Computed values

At the HISS level, monoclinic Sc₃RuPt₂ (C2/m, monoclinic) (remark: doubtful: the cells may differ in a second way, such as a distortion that only some of them made, so their differences needn't come from the stated change) shows a N(E) within ~0.4 eV of E_F of 0.260 states/eV per atom. According to r²SCAN, TiRuRh2 (P4/mmm) has a volume of 14.0 A^3/atom. According to DD-RSH-CAM, monoclinic CaNb₂O₆ (C2/m, monoclinic) has a calculated bandgap energy of 6.64 eV. At the HSE06 level, tetragonal Cd₂Zn₃Te₅ (I4̄m2, tetragonal) (+1.2% [100]/[001] shear strain) shows a calculated direct band gap of 1.784 eV, an energy difference ΔE with respect to the unstrained lattice of 0.368 meV atom⁻¹ and a tangential stress of 0.313 GPa. When Cd0.4Zn0.6Te (alloy, zincblende, F-43m) is measured, the optical gap is 1.7 eV (film, direct, thermally evaporated, annealed at 400 C in Ar, UV-VIS-NIR spectroscopy). According to MACE-MPA-0 (machine-learned potential), Nb4Ni4Si3Ge (I4mm) has a Hill-averaged shear modulus G_H of 89.96 GPa, an isotropic Young's modulus in the Voigt–Reuss–Hill (VRH) scheme of 234.8 GPa, an ω_max(Γ) of the simulation cell of 402.4 cm-1, a ΔE_mix vs. P4/nmm NbNiSi and P4/nmm NbNiGe of 1.944 meV atom⁻¹, a polycrystalline Poisson's ratio ν (Hill average) of 0.305 and a polycrystalline longitudinal sound velocity of 6.511 km/s. At the MACE-MPA-0 (machine-learned potential) level, CdHg2MgTe4 (I-4) shows a volume of 36.4 A^3/atom. At the rVV10 level, ZrSiP2 (Pm) shows a volume of 17.5 A^3/atom. According to GGA-PBEsol, HfCu2In (Fm-3m) (remark: doubtful: two programs disagree under PBEsol) has an e-ph coupling constant of 0.287. According to r²SCAN, tetragonal Y₃Ru₂Ag (P4/mmm, tetragonal) has a volume of 21.0 A^3/atom. At the optB88-vdW level, Sr2FeO2F2 (I4/mmm) shows a net spin moment of 0.46 Bohr magnetons per atom. At the PBEsol+DMFT level, triclinic Mn₈FeCoGa₂ (P1̄, triclinic) shows a maximum long-time d-shell magnetic moment in the paramagnetic phase of 1.588 μ_B, a largest instantaneous d-electron local moment of 2.494 μ_B and a quasiparticle mass enhancement of 2.796. According to r2SCAN+D3(BJ), monoclinic NaAgF₂ (P2₁/m, monoclinic) (under uniaxial strain of +2% in the [100] direction, other dimensions fixed) has a calculated bandgap energy of 1.36 eV. At the GGA-PBEsol level, trigonal InGeAlTe₃ (P3m1, trigonal) shows an elastic modulus C33 of 47.89 GPa, an elastic modulus C44 of 30.90 GPa, a c-axis unscreened plasma energy of 3.280 eV, a product of resistivity and electron mean free path, averaged over directions of 35.35 10⁻¹⁶ Ω m², a basal-plane ρλ of 38.99 10⁻¹⁶ Ω m² and an out-of-plane (c-axis) ρλ product of 29.79 10⁻¹⁶ Ω m². According to DD-RSH-CAM, orthorhombic CdZn₂Te₃ (C222₁, orthorhombic) has a calculated bandgap energy of 2.20 eV. According to PET-OMat-S (machine-learned potential), tetragonal Au₈Sn (I4/mmm, tetragonal) (at the lattice parameters of Pt₈Sn) (remark: without LO-TO splitting) has an ω_max(Γ) of 175 cm-1. At the r²SCAN level, Sn2Si3Ge5 (R3m) (+1.5% shear strain between [0001] and [1-100]) shows a calculated bandgap energy of 0.00 eV. At the GGA-PBEsol level, orthorhombic Ca₂CuO₃ (Immm, orthorhombic) (-3% [100] uniaxial strain) shows a lowest Γ-point phonon frequency excluding acoustic modes (imaginary reported as negative) of 160.7 cm-1. According to GFN1-xTB (tight binding), hexagonal GeSiC₂ (P6̄m2, hexagonal) (+0.5% [11̄00] uniaxial strain) (remark: doubtful: it relaxed to a cell whose proportions differ from the given one's by over 8%) has a volume of 18.3 A^3/atom. According to TM, orthorhombic Hf₂ZrMoSi₂ (Fmm2, orthorhombic) has a N(E) within ~0.2 eV of E_F of 0.656 states/eV per atom. At the optB86b-vdW level, orthorhombic Ti₃Ru (Immm, orthorhombic) (at the lattice parameters of Zr₃Ru) shows a N(E) within ~0.2 eV of E_F of 1.348 states/eV per atom and an avg. Fermi velocity v_F of 1.936 10⁵ m/s. At the HISS level, orthorhombic AgInSn (Ima2, orthorhombic) shows a calculated bandgap energy of 0.00 eV. At the HSE06 level, trigonal RhPt₂Ga₂ (P3̄m1, trigonal) shows a lowest Γ-point phonon frequency excluding acoustic modes (imaginary reported as negative) of 100.7 cm-1. According to mBEEF, ScInS3 (P21/m) has a calculated direct band gap of 2.397 eV. According to BEEF-vdW, cubic Li₃N (Pm3̄m, cubic) (-2% [001] uniaxial strain) has an energy difference ΔE with respect to the unstrained lattice of 2.507 meV atom⁻¹ and a uniaxial stress σ (positive in tension) of -2.617 GPa.